We ran r²SCAN on As on N's site next to interstitial H in wurtzite GaN (P63mc) (charge -1, Cs symmetry, local vibrational mode: the 3rd highest of 3) and found that its proportion of the vibrational mode's kinetic energy localised on the hydrogen of the defect is 0.93 and its angle between the c axis and the displacement of the defect H atom is 19 °.
When an interstitial H atom in α-Al<sub>2</sub>O<sub>3</sub> (R-3c, no. 167) (charge +1, C1 symmetry, local vibrational mode: the 3rd highest of 3, a bend or wag of H across its bond to O) is calculated with r²SCAN, the proportion of the vibrational mode's kinetic energy localised on the hydrogen of the defect is 0.70, the fraction of the mode's kinetic energy on one O atom 1.00 Å from the defect H atom is 0.10 and the angle between the c axis and the displacement of the defect H atom is 73 °.
When the complex formed by an interstitial H atom and a Ti dopant on a Si site in β-Si<sub>3</sub>N<sub>4</sub> (P6<sub>3</sub>/m, no. 176) (charge 0, Cs symmetry, local vibrational mode: the 2nd highest of 3, a bend or wag of H across its bond to N) is calculated with r²SCAN (remark: may lie within the host's longitudinal optical band), the proportion of the vibrational mode's kinetic energy localised on the hydrogen of the defect is 0.68, the fraction of the mode's kinetic energy on one N atom 1.03 Å from the defect H atom is 0.14, the fractional contribution to the mode kinetic energy from a Si atom in the neighbourhood of the defect is 0.02 and the angle between the c axis and the displacement of the defect H atom is 1 °.
When the complex formed by a N dopant on an O site and a Hf dopant on a Ga site in β-Ga<sub>2</sub>O<sub>3</sub> (charge 0, at a 4-fold site of O and a 6-fold site of Ga, C1 symmetry, local vibrational mode: the only one, mainly a stretch of Ga-N) is calculated with r²SCAN (remark: may lie within the host's longitudinal optical band), the proportion of the vibrational mode's kinetic energy localised on the nitrogen of the defect is 0.69, the fractional contribution to the mode kinetic energy from an O atom in the neighbourhood of the defect is 0.10 and the kinetic energy fraction of the mode localized on a Ga neighbor at 1.85 Å from the defect N is 0.03.